First-principles data

Si: silicon with 3 P added and 4 Si removed, in charge state +1, structure eaf1fb by PBEsol => energy relative to the starting structure -1.27 eV
HfO2: the (−111) surface of monoclinic HfO2 with 2 F and 2 H added, and 1 O removed, structure 9c7f90 by PBEsol => energy relative to the starting structure -2.38 eV
AlN: AlN with 3 N, 1 Sc and 1 Si added, and 2 Al removed, in charge state +1, structure 7fcc37 by DFT (r2SCAN) => energy relative to the starting structure -0.35 eV
SiC: 4H-SiC with 2 O and 1 H added, structure 237e40 by DFT (r2SCAN) => energy relative to the starting structure -4.27 eV
Ge: germanium with 2 C added and 3 Ge removed, structure 9bc8b5 by DFT (r2SCAN) => energy relative to the starting structure -0.44 eV